Calculated properties

[DFT (r2SCAN)] Pd8As (space group I4/mmm): PDOS(EF) of palladium 4d orbitals per eV per atom of Pd = 1.17, PDOS(EF) of arsenic 4s orbitals per eV per atom of As = 0.16, PDOS(EF) of arsenic 4p orbitals per eV per atom of As = 0.26